When Ag₂Pd₅Sc (I4/mmm) is calculated with DFT (PBEsol), the elastic tensor component C44 is 87.39 GPa, the Poisson's ratio ν_H in the Hill approximation is 0.336, the polycrystalline longitudinal sound velocity is 4.754 km/s, the shear sound speed (polycrystalline) is 2.363 km/s and the elastic-constant Debye temperature T_D is 317.0 K.
When C₈MoSi₇ (P3m1) is calculated with PET-OMAD-S (machine-learned potential), the elastic tensor component C44 is 101.4 GPa and the Poisson's ratio ν_H in the Hill approximation is 0.239.
When CrIrTiZn (F4̄3m) is calculated with r2SCAN meta-GGA, the elastic tensor component C44 is 134.1 GPa, the highest spin magnetic moment among all atomic sites is 3.227 Bohr magnetons, the Poisson's ratio ν_H in the Hill approximation is 0.280, the polycrystalline longitudinal sound velocity is 5.449 km/s, the shear sound speed (polycrystalline) is 3.010 km/s and the elastic-constant Debye temperature T_D is 413.0 K.